formula & space group & system & method & calculated band gap [eV] \\
\hline
La2NiAl4Ge2 & I4/mmm & +2.4% biaxial strain in the (100) plane & HSE06 & 0.00 \\
monoclinic MnV₂Te₄ & Cm & - & r²SCAN & 0.00 \\
LaCrN2 & P3121 & - & OFR2 & 0.00 \\
tetragonal CuSnSb₂ & I4̄2d & (001)-plane biaxial strain: +0.75% & HSE06 & 0.00 \\
BaCaZn2Bi4 & Imma & on the lattice of BaCaCd2Bi4 & PBEsol & 0.00 \\
rhombohedral InSc₃N₄ & R3m & - & HSE06 & 2.80 \\
tetragonal AuNiP & P4/nmm & lattice fixed to that of RhNiP & HSEsol & 0.00 \\
tetragonal BiAsOS₂ & P4/nmm & - & r2SCAN+D3(BJ) & 0.46 \\